[PBEsol] Ni (#225), freestanding 1.73-nm-thick (100)-oriented thin film, 10 atomic layers, 300 K, current along [011] (remark: not checked against measurements; a lower magnetic state may have been missed): ballistic conductance per width (Fermi level shifted by -0.2 eV) = 34.5 G₀/nm, ballistic conductance per width (Fermi level shifted by -0.1 eV) = 34.9 G₀/nm, ballistic conductance per width (Fermi level shifted by +0.1 eV) = 35.6 G₀/nm, ballistic conductance per width (Fermi level shifted by +0.2 eV) = 30.6 G₀/nm
[optB88-vdW//rev-vdW-DF2] cyclo[C(CHCH)CH(O)CHCHCH](ads) on Rh(100) (remark: the same calculation in rev-vdW-DF2 missed its lab check): formation energy (against CH4(g), H2O(g) and H2(g)) = 6.33 eV
[r²SCAN] Co (#225), H-O interstitial pair, 108-site supercell, 2.52 Å apart, sharing 2 host neighbours, H beside 6 Co, O beside 6 Co (remark: not checked against measurements; r2SCAN overstates cobalt's moment): binding energy (positive if they attract) = 0.038 eV
[HSE06] sinoite (Si2N2O), Mn-for-Si substitution, charge -1, spin 2, about C1 symmetry, nucleus: Si with 1 O at 1.64 Å and 3 N at 1.68 to 1.74 Å, 3.16 Å from the atom with the most spin (remark: the isotropic part lacks core polarization): isotropic ²⁹Si hyperfine coupling a = -4.28 MHz, axial ²⁹Si hyperfine coupling b (A∥ = a + 2b) = -0.59 MHz